Simulation summary

Ir6MnMo (space group P-6m2) by DFT-PBEsol (remark: not the ground state) -> calculated band gap 0.0 eV
MoSnTe4 (space group Cm) by vdW-DF-cx -> density of states within about 0.2 eV of the Fermi level 0.558 states/eV per atom
SnCu2Te3 (space group Cc), uniaxial strain ∥ [001]: -3% by DFT-HSE06 (remark: doubtful) -> calculated smallest direct gap 0.243 eV
PbSn3Pd2 (space group Pn-3m) by DFT-PBEsol (remark: without LO-TO splitting) -> top optical phonon 155 cm⁻¹